We ran PBEsol on Ge1 Si1 W1 (space group I4mm, #107) and found that its near-Fermi-level density of states (DOS, window half-width ≈ 0.2 eV) is 0.161 states/eV per atom, its ⟨v_F⟩ is 4.920 10⁵ m/s, its VRH shear modulus G is 166.8 GPa, its VRH-averaged elastic modulus E is 396.0 GPa, its C11 is 384.8 GPa and its C12 is 135.1 GPa.

We ran AM05 on Al1 Se2 Sn1 (space group I4/mcm, #140) and found that its mean atomic volume is 25.9 Å3/atom.

When alpha-titanium aluminum carbide 312 is calculated with PBEsol, the near-Fermi-level density of states (DOS, window half-width ≈ 0.4 eV) is 0.325 states/eV per atom.

We ran r2SCAN on Cu1 In3 P2 S2 (space group P4̄m2, #115) (remark: doubtful: the gap is so narrow that the bands may be inverted) and found that its average electron effective mass is 0.07 m_e.

When As1 Fe4 P1 (space group Imma, #74) is calculated with r2SCAN (remark: not the ground state), the near-Fermi-level density of states (DOS, window half-width ≈ 0.4 eV) is 0.688 states/eV per atom, the spin polarization near E_F is -41.75 % and the largest local magnetic moment (spin contribution) is 2.941 μB.

We ran GW (G₀W₀@PBEsol) on aluminum monotelluride (space group R3̄m, #166) (+0.75% biaxial strain in the (0001) plane) and found that its computed energy band gap is 1.65 eV.

We ran r2SCAN+rVV10 on InAl3N3Sb (space group P3m1) and found that its formation energy per atom is -1.08 eV per atom.

We ran LDA on Cd1 P1 Rb1 (space group P6₃/mmc, #194) and found that its computed energy band gap is 0.28 eV.

When Hg4 Mg1 Se5 (space group R3m, #160) is calculated with PET-MAD-S 1.6 (machine-learned potential), the mean atomic volume is 29.1 Å3/atom.

We ran r2SCAN+rVV10 on Rh1 Ta1 (space group Cmcm, #63) and found that its formation energy per atom is -0.48 eV per atom.

We ran HSE06 on LiCuInAlSe4 (space group I-4) and found that its formation energy per atom is -0.91 eV per atom.

When BSi2As (space group I-42d) (at 3 GPa) is calculated with r2SCAN, the min. optical phonon freq. at Γ (imag. as negative) is 157.1 1/cm.